Q: What does r²SCAN give for PaZrN3 (C2/m)?
A: The mean Bader atomic volume of protactinium is 15.8 Å3, the mean Bader atomic volume of zirconium is 11.2 Å3 and the mean Bader atomic volume of nitrogen is 12.9 Å3.

Q: What does r²SCAN give for the Sr-Pt-In compound Sr3Pt3In (C2/m, No. 12)?
A: The strontium 4d density of states at the Fermi energy per eV per strontium atom is 0.26, the platinum 5d density of states at the Fermi energy per eV per platinum atom is 0.18, the indium 5s density of states at the Fermi energy per eV per indium atom is 0.073 and the indium 5p density of states at the Fermi energy per eV per indium atom is 0.48.